r²SCAN+rVV10 run on pilsenite (Bi4Te3) (R-3m) finished: shear elastic modulus = 22.0 GPa, modulus of elasticity = 54.9 GPa, transverse contraction ratio = 0.25, crystallographic density Dx = 8.35 g/cm³, bulk modulus B = 35.1 GPa, elastic anisotropy index Aᵁ = 2.5; vs experiment: density 8.45 g/cm³ (pilsenite)
r2SCAN run on CaMg2AgAu4 (R-3m, No. 166) finished: shear elastic modulus = 16.9 GPa, modulus of elasticity = 45.9 GPa, transverse contraction ratio = 0.36, crystallographic density Dx = 10.4 g/cm³, bulk modulus B = 42.9 GPa, elastic anisotropy index Aᵁ = 6.1
r2SCAN run on TiVSnC (P-3m1) finished: shear elastic modulus = 92.2 GPa, modulus of elasticity = 229 GPa, transverse contraction ratio = 0.24, crystallographic density Dx = 6.73 g/cm³, bulk modulus B = 150 GPa, elastic anisotropy index Aᵁ = 0.04
r2SCAN run on TiPt12Sn3 (P4/mmm) finished: shear elastic modulus = 71.1 GPa, modulus of elasticity = 193 GPa, transverse contraction ratio = 0.36, crystallographic density Dx = 17.8 g/cm³, bulk modulus B = 228 GPa, elastic anisotropy index Aᵁ = 0.24
r2SCAN run on TaWB (Cmcm, No. 63) finished: shear elastic modulus = 194 GPa, modulus of elasticity = 481 GPa, transverse contraction ratio = 0.24, crystallographic density Dx = 16.2 g/cm³, bulk modulus B = 309 GPa, elastic anisotropy index Aᵁ = 0.04
r2SCAN run on Y2AgAu2 (P4/mbm, No. 127) finished: shear elastic modulus = 24.8 GPa, modulus of elasticity = 68.0 GPa, transverse contraction ratio = 0.37, crystallographic density Dx = 9.86 g/cm³, bulk modulus B = 88.0 GPa, elastic anisotropy index Aᵁ = 0.39
r2SCAN run on Ca2MgCu6 (P-3m1) finished: shear elastic modulus = 10.6 GPa, modulus of elasticity = 30.2 GPa, transverse contraction ratio = 0.42, crystallographic density Dx = 5.22 g/cm³, bulk modulus B = 64.3 GPa, elastic anisotropy index Aᵁ = 16
r2SCAN run on CdThMo3O12 (P63/m, No. 176) finished: shear elastic modulus = 29.1 GPa, modulus of elasticity = 69.3 GPa, transverse contraction ratio = 0.19, crystallographic density Dx = 5.14 g/cm³, bulk modulus B = 34.2 GPa, elastic anisotropy index Aᵁ = 0.41
r2SCAN run on CuNi2Co3S8 (R3m, No. 160) finished: shear elastic modulus = 50.1 GPa, modulus of elasticity = 131 GPa, transverse contraction ratio = 0.30, crystallographic density Dx = 4.93 g/cm³, bulk modulus B = 111 GPa, elastic anisotropy index Aᵁ = 0.00
r2SCAN run on Ti4Ru3Rh (Pmmm, No. 47) finished: shear elastic modulus = 105 GPa, modulus of elasticity = 272 GPa, transverse contraction ratio = 0.30, crystallographic density Dx = 8.57 g/cm³, bulk modulus B = 225 GPa, elastic anisotropy index Aᵁ = 0.24
r2SCAN run on Au3Zn (I41/acd, No. 142) finished: shear elastic modulus = 31.5 GPa, modulus of elasticity = 88.0 GPa, transverse contraction ratio = 0.40, crystallographic density Dx = 16.4 g/cm³, bulk modulus B = 144 GPa, elastic anisotropy index Aᵁ = 0.49
r2SCAN run on Gd3NSe3 (Pnma, No. 62) finished: shear elastic modulus = 31.5 GPa, modulus of elasticity = 80.7 GPa, transverse contraction ratio = 0.28, crystallographic density Dx = 7.17 g/cm³, bulk modulus B = 60.9 GPa, elastic anisotropy index Aᵁ = 0.41
r2SCAN run on CaPdGa4 (Cmcm, No. 63) finished: shear elastic modulus = 37.1 GPa, modulus of elasticity = 95.4 GPa, transverse contraction ratio = 0.29, crystallographic density Dx = 6.39 g/cm³, bulk modulus B = 74.2 GPa, elastic anisotropy index Aᵁ = 0.50
r2SCAN run on Mn3NiPt4 (Cmmm, No. 65) finished: shear elastic modulus = 90.6 GPa, modulus of elasticity = 234 GPa, transverse contraction ratio = 0.29, crystallographic density Dx = 14.6 g/cm³, bulk modulus B = 189 GPa, elastic anisotropy index Aᵁ = 0.60
r2SCAN run on MnFeCo6 (Amm2) finished: shear elastic modulus = 107 GPa, modulus of elasticity = 270 GPa, transverse contraction ratio = 0.26, crystallographic density Dx = 8.49 g/cm³, bulk modulus B = 191 GPa, elastic anisotropy index Aᵁ = 0.89
r2SCAN run on Zr2CuAs (P21/m, No. 11) finished: shear elastic modulus = 81.5 GPa, modulus of elasticity = 205 GPa, transverse contraction ratio = 0.26, crystallographic density Dx = 7.39 g/cm³, bulk modulus B = 142 GPa, elastic anisotropy index Aᵁ = 0.40
r2SCAN run on Pt5AlGe (P4/mmm) finished: shear elastic modulus = 85.0 GPa, modulus of elasticity = 226 GPa, transverse contraction ratio = 0.33, crystallographic density Dx = 16.4 g/cm³, bulk modulus B = 222 GPa, elastic anisotropy index Aᵁ = 0.38
r2SCAN run on SrPt3Al9 (R32, No. 155) finished: shear elastic modulus = 71.0 GPa, modulus of elasticity = 176 GPa, transverse contraction ratio = 0.24, crystallographic density Dx = 6.47 g/cm³, bulk modulus B = 113 GPa, elastic anisotropy index Aᵁ = 0.11
r2SCAN run on MnPt4Cu3 (I4/mmm, No. 139) finished: shear elastic modulus = 74.0 GPa, modulus of elasticity = 198 GPa, transverse contraction ratio = 0.34, crystallographic density Dx = 15.5 g/cm³, bulk modulus B = 203 GPa, elastic anisotropy index Aᵁ = 0.86
r2SCAN run on Cu6IrO8Br (Fm-3m, No. 225) finished: shear elastic modulus = 64.9 GPa, modulus of elasticity = 173 GPa, transverse contraction ratio = 0.34, crystallographic density Dx = 6.96 g/cm³, bulk modulus B = 175 GPa, elastic anisotropy index Aᵁ = 0.08
r2SCAN run on Y3AlTiS7 (P63, No. 173) finished: shear elastic modulus = 37.8 GPa, modulus of elasticity = 95.0 GPa, transverse contraction ratio = 0.26, crystallographic density Dx = 3.77 g/cm³, bulk modulus B = 65.0 GPa, elastic anisotropy index Aᵁ = 0.10
r2SCAN run on Hf4Zn2CN (P-3m1) finished: shear elastic modulus = 84.6 GPa, modulus of elasticity = 212 GPa, transverse contraction ratio = 0.25, crystallographic density Dx = 11.4 g/cm³, bulk modulus B = 141 GPa, elastic anisotropy index Aᵁ = 0.33
r2SCAN run on Y3CuN (Cmcm, No. 63) finished: shear elastic modulus = 38.0 GPa, modulus of elasticity = 99.0 GPa, transverse contraction ratio = 0.30, crystallographic density Dx = 5.50 g/cm³, bulk modulus B = 82.3 GPa, elastic anisotropy index Aᵁ = 0.55
r2SCAN run on Ag3ZnSn (P21/m, No. 11) finished: shear elastic modulus = 24.7 GPa, modulus of elasticity = 67.3 GPa, transverse contraction ratio = 0.36, crystallographic density Dx = 9.00 g/cm³, bulk modulus B = 82.0 GPa, elastic anisotropy index Aᵁ = 0.47